Simulation summary

Within PBE, Ba2Ca2Fe2Al3 [P63/mmc] is found to have a formation energy from the elements of 0.08 eV atom⁻¹.
Within PET-OMAD-S (machine-learned potential), rock-salt HfN is found to have a relative energy E_rel (reference: P63/mmc structure) of -28.30 meV per atom.
Ge₄SSe₂Te [Pm] was studied in LDA, where its reciprocal of the direction-averaged inverse hole effective mass equals 0.303 mₑ.
GeSi₅N₈ [Pm] (-1% biaxial strain parallel to (001)) was studied in GFN1-xTB (tight binding), where its volume per atom equals 11.4 Å^3/atom.